Simulation summary

| formula | case | functional | remark | net Co growth per cycle (200 °C) [atoms/nm²] | net Si growth per cycle (200 °C) [atoms/nm²] |
|---|---|---|---|---|---|
| thermal ALD of CoSi2 on Si-terminated CoSi2(111) from Co(iPr-amd)2, then SiH4 | doses: 10 Pa for 2 s then 100 Pa for 10 s, with 5 s purges, iPr-amd: N,N'-diisopropylacetamidinate | a mean-field microkinetic model on rev-vdW-DF2 (worse than guessing on published processes) | this model missed its lab check; growth from the precursor alone may be false; the precursor already loosens a ligand as it lands; the model has no sink for the precursor's carbon, so any that stays limits growth; saturation is unsure, as dense layers rebuild the surface; no growth of CoSi2, with solid C favoured; that may be false, as this functional puts deposition too far uphill; not yet steady | 0.0086 | 0.017 |